We ran r2SCAN with HSE06 band edges on a H_i center in KTaP2O6(P2O7) in P212121 and found that its zero phonon line (hole capture at charge 0) is 3.95 eV, its relaxation energy (hole capture at charge 0) is 1.05 eV, its mean phonon energy (hole capture at charge 0) is 110 meV, its lower bound on the Huang Rhys factor (hole capture at charge 0) is 9.6, its classical barrier to nonradiative capture (hole capture at charge 0) is 1.99 eV and its emission peak if radiative (hole capture at charge 0) is 2.89 eV. We ran r2SCAN+rVV10 with HSE06 band edges on K on Ba's site in BaAgSb in P63/mmc (in the growth that favours it most) (remark: Its formation energy is below zero at every Fermi level, so either the crystal takes up this defect in bulk, or a competing phase that would limit it isn't listed) and found that its formation energy with Fermi level in mid gap is -0.37 eV. We ran HSE on the (001) facet of ordered BeGeAs0.5P1.5 in C2 (top layer a half-occupied layer of As, then Be, from the bulk band edges) and found that its ionization energy is 5.06 eV. We ran r²SCAN on the (01-12) surface of LiRuF6 in R-3 (ending in F over 2 F) and found that its surface energy is 0.15 J/m2. When a single Cu ↔ Nb site swap in sulvanite Cu3NbSe4 (charge: 0) is calculated with r²SCAN, the energy to exchange two nearby atoms is 3.07 eV. We ran DD-RSH-CAM on a Mn_In center in InSb2S4Cl in C2/m and found that its transition level above valence band (0/-1) is 0.25 eV and its transition level below conduction band (0/-1) is 2.06 eV. We ran r²SCAN on the (010) facet of V2WO8 in Cm (top layer V2WO8, then V2WO8, from the bulk band edges) and found that its electron affinity is 6.37 eV. We ran r2SCAN with HSE06 band edges on an O_i center in ordered Hf0.875Zr0.125O2 in P-1 and found that its zero phonon line (electron capture at charge 0) is 3.04 eV and its relaxation energy (electron capture at charge 0) is 2.88 eV. When the (201) surface of Sr6Sc2Al4O15 in C2 (ending in half a plane of SrO over SrAlO, from the bulk band edges) is calculated with HSE, the electron affinity is 0.04 eV. We ran r2SCAN+rVV10 on HfS2Br2 in P-1 and found that its energy above hull is 18 meV/atom, its cohesive energy is 4.48 eV/atom, its density is 5.16 g/cm³ and its formation energy with spin-orbit coupling is -1.319 eV/atom. We ran r²SCAN on the (F_i + C_Si) complex in quartz (SiO2) in P3221 (remark: some electrons of C_Si–F_i(-3) may be the host's own; C_Si–F_i(-3) may not be converged; C_Si–F_i can rearrange into a lower defect) and found that its transition level above valence band (-2/-3) is 6.59 eV. When the (101) surface of LaPtZn3 in Cmcm (ending in half a plane of LaPtZn over Zn) is calculated with r²SCAN, the surface energy is 1.31 J/m2. When interstitial O in Ba3Nb2O2(PO4)4 in P-1 is calculated with HSE, the transition level above valence band (+3/+2) is 0.43 eV, the transition level below conduction band (+3/+2) is 4.46 eV, the transition level above valence band (+2/+1) is 0.46 eV, the transition level below conduction band (+2/+1) is 4.43 eV, the transition level above valence band (+1/0) is 1.27 eV and the transition level below conduction band (+1/0) is 3.63 eV. We ran r2SCAN with HSE06 band edges on a B_Ge center in ordered Ge0.3125Si0.6875 in P1 (position 1a, x/a = 0, y/b = 0, z/c = 0) and found that its transition level above valence band (0/-1) is 0.03 eV and its transition level below conduction band (0/-1) is 1.05 eV. We ran r2SCAN+rVV10 with HSE06 band edges on interstitial H in Ba2GeTe2Se2 in P21/m (in the growth that favours it most) (remark: further charges may be stable) and found that its formation energy with Fermi level at valence band top (charge +1) is 0.83 eV and its formation energy with Fermi level at valence band top (charge -1) is 2.47 eV. We ran HSE on a La_Zn center in La2MgZnTe5 in Cmc21 (remark: further charges may be stable) and found that its transition level above valence band (+1/0) is 1.34 eV and its transition level below conduction band (+1/0) is 0.04 eV.